DFT results

According to r²SCAN+rVV10, Hf₂Te₃ (space group No. 148) has a Drude plasma frequency for E ∥ a of 3.26 eV, a ħω_p,b of 3.26 eV, a c-axis plasma energy ħω_p of 0.78 eV and an ω_p (maximum over directions) of 3.26 eV.

At the r²SCAN+rVV10 level, Sn6Bi3Sb (space group R3m) shows a Drude plasma frequency for E ∥ a of 6.98 eV, a ħω_p,b of 6.98 eV, a c-axis plasma energy ħω_p of 7.29 eV and an ω_p (maximum over directions) of 7.29 eV.

According to r²SCAN+rVV10, HgIn (space group No. 166) has a Drude plasma frequency for E ∥ a of 9.13 eV, a ħω_p,b of 9.13 eV, a c-axis plasma energy ħω_p of 9.55 eV and an ω_p (maximum over directions) of 9.55 eV.

According to r²SCAN+rVV10, IrGe₂ (space group No. 225) has a Drude plasma frequency for E ∥ a of 6.37 eV, a ħω_p,b of 6.37 eV, a c-axis plasma energy ħω_p of 6.37 eV and an ω_p (maximum over directions) of 6.37 eV.

According to r²SCAN+rVV10, CdIn (space group No. 123) has a Drude plasma frequency for E ∥ a of 10.95 eV, a ħω_p,b of 10.95 eV, a c-axis plasma energy ħω_p of 9.83 eV and an ω_p (maximum over directions) of 10.95 eV.

At the r²SCAN+rVV10 level, SnSb₄ (space group No. 166) shows a Drude plasma frequency for E ∥ a of 9.69 eV, a ħω_p,b of 9.69 eV, a c-axis plasma energy ħω_p of 9.62 eV and an ω_p (maximum over directions) of 9.69 eV.

At the r²SCAN+rVV10 level, HgCdGa (space group No. 107) shows a Drude plasma frequency for E ∥ a of 8.35 eV, a ħω_p,b of 8.35 eV, a c-axis plasma energy ħω_p of 7.09 eV and an ω_p (maximum over directions) of 8.35 eV.

According to r²SCAN+rVV10, Ba₃P (space group No. 162) has a Drude plasma frequency for E ∥ a of 2.01 eV, a ħω_p,b of 2.01 eV, a c-axis plasma energy ħω_p of 1.76 eV and an ω_p (maximum over directions) of 2.01 eV.